DFT results

crystal	case	theory	remark	result
amorphous InGaZnO4 (cooled at 270 K/ps)	Zn atom (neighbours O at 1.97, 2.01 and 2.01 Å; H at 1.80 Å; nearest metal Ga at 2.78 Å; 1.8 Å from the defect) at an O vacancy holding one H (charge +1; as H on metal; the missing O was bonded to 1 In, 1 Ga and 1 Zn; nearest metals Ga at 1.8 Å, Zn at 1.9 Å, In at 2.2 Å, Zn at 3.2 Å and Ga at 3.2 Å)	LAK on r2SCAN geometries	such values missed their lab check; a learned potential made the glass	quadrupole coupling C_Q of ⁶⁷Zn -20.5 MHz; field-gradient asymmetry η 0.75
amorphous GaZnO_x (Ga/Zn = 1/5)	Zn atom (bonded to 3 O; 2.96 Å from the defect) at interstitial H (charge -1; as a hydroxyl; nearest metals Ga at 2.4 Å, Zn at 2.5 Å, Zn at 2.5 Å, Zn at 2.6 Å and Zn at 3.0 Å)	LAK on r2SCAN geometries	such values missed their lab check; a learned potential made the glass; it may ionize in a larger cell; metals trap two of the electrons, and in HSE06 such forms are almost never as stable as charge +1; includes a lasting rearrangement of the glass	quadrupole coupling C_Q of ⁶⁷Zn 55.2 MHz
amorphous In-Ga-Zn-O (In:Ga:Zn = 3:1:2)	Zn atom (bonded to 5 O; 2.29 Å from the defect) at interstitial H (charge +1; as a hydroxyl; nearest metals Zn at 2.3 Å, Zn at 2.3 Å, Zn at 2.5 Å, In at 2.6 Å and In at 2.7 Å)	HSE06 on r2SCAN geometries	such values missed their lab check; a learned potential made the glass	quadrupole coupling C_Q of ⁶⁷Zn -14.0 MHz
amorphous In-Ga-Zn-O (In:Ga:Zn = 1:1:4)	Zn atom (bonded to 3 O; 3.74 Å from the defect) at an O vacancy (charge 0; the missing O was bonded to 1 In, 1 Ga and 1 Zn; nearest metals In at 1.1 Å, Zn at 1.8 Å, Ga at 2.9 Å, Zn at 3.1 Å and Zn at 3.3 Å)	HSE06 on r2SCAN geometries	such values missed their lab check; a learned potential made the glass	quadrupole coupling C_Q of ⁶⁷Zn 54.5 MHz
amorphous In-Ga-Zn-O (In:Ga:Zn = 2:1:1)	Zn atom (bonded to 4 O; 3.49 Å from the defect) at an O vacancy (charge 0; the missing O was bonded to 2 Ga and 1 Zn; nearest metals Zn at 1.5 Å, Ga at 1.6 Å, Ga at 2.3 Å, Ga at 2.5 Å and Ga at 3.4 Å)	LAK on r2SCAN geometries	such values missed their lab check; a learned potential made the glass; the sign means little, as η is near 1	quadrupole coupling C_Q of ⁶⁷Zn 5.9 MHz
amorphous In-Ga-Zn-O (In:Ga:Zn = 5:1:6)	Zn atom (with a share of the trapped electrons; neighbours O at 1.99, 2.00 and 2.01 Å; nearest metal Ga at 2.54 Å; 1.72 Å from the defect) at an O vacancy (charge 0; the missing O was bonded to 1 In, 1 Ga and 1 Zn; nearest metals Ga at 1.5 Å, Zn at 1.7 Å, In at 2.4 Å, Zn at 3.2 Å and In at 3.7 Å)	r2SCAN meta-GGA	such values missed their lab check; a learned potential made the glass	quadrupole coupling C_Q of ⁶⁷Zn 8.5 MHz; field-gradient asymmetry η 0.51
amorphous In-Ga-Zn oxide (In:Ga:Zn = 2:3:1)	Zn atom (bonded to 5 O at 1.92 to 2.35 Å), defect-free, quenched sample 1	HSE06 on r2SCAN geometries	such values missed their lab check; a learned potential made the glass	quadrupole coupling C_Q of ⁶⁷Zn 24.9 MHz
amorphous In-Ga-Zn-O (In:Ga:Zn = 2:1:3)	Zn atom (neighbours O at 1.88, 1.91, 1.94 and 2.12 Å; nearest metal Ga at 2.88 Å; 2.39 Å from the defect) at interstitial H (charge +1; as a hydroxyl; nearest metals Zn at 2.4 Å, Zn at 2.4 Å, In at 2.7 Å, In at 2.8 Å and In at 2.8 Å)	r2SCAN meta-GGA	such values missed their lab check; a learned potential made the glass	quadrupole coupling C_Q of ⁶⁷Zn -24.1 MHz; field-gradient asymmetry η 0.86
amorphous In-Ga-Zn-O (In:Ga:Zn = 1:3:2)	Zn atom (bonded to 4 O at 1.93 to 2.00 Å), sample 7, generated by quenching, no defect introduced	r2SCAN with semicore states	such values missed their lab check; a learned potential made the glass	quadrupole coupling C_Q of ⁶⁷Zn 14.6 MHz
amorphous In-Ga-Zn-O (In:Ga:Zn = 1:1:2)	Zn atom (bonded to 4 O; 3.21 Å from the defect) at interstitial H (charge -1; as H on metal; nearest metals Zn at 1.8 Å, In at 1.9 Å, Zn at 2.9 Å, Ga at 3.0 Å and Zn at 3.2 Å)	LAK on r2SCAN geometries	such values missed their lab check; a learned potential made the glass; usually not the lowest form at this charge	quadrupole coupling C_Q of ⁶⁷Zn 30.1 MHz
amorphous In-Ga-Zn-O (In:Ga:Zn = 1:3:6)	Zn atom (bonded to 4 O; to 6 O without the defect; 3.44 Å from the defect) at an O vacancy holding one H (charge -1; as H on metal; the missing O was bonded to 2 In, 1 Ga and 1 Zn; nearest metals In at 2.0 Å, Zn at 2.0 Å, Ga at 2.5 Å, In at 2.6 Å and Zn at 3.1 Å)	LAK on r2SCAN geometries	such values missed their lab check; a learned potential made the glass; the structure isn't a minimum in HSE06; metals trap two of the electrons, and in HSE06 such forms are almost never as stable as charge +1; includes a lasting rearrangement of the glass	quadrupole coupling C_Q of ⁶⁷Zn -17.3 MHz
amorphous In-Ga-Zn oxide (In:Ga:Zn = 2:1:2)	Zn atom (bonded to 5 O at 1.96 to 2.46 Å), defect-free, quenched sample 3	HSE06 on r2SCAN geometries	such values missed their lab check; a learned potential made the glass	quadrupole coupling C_Q of ⁶⁷Zn 17.7 MHz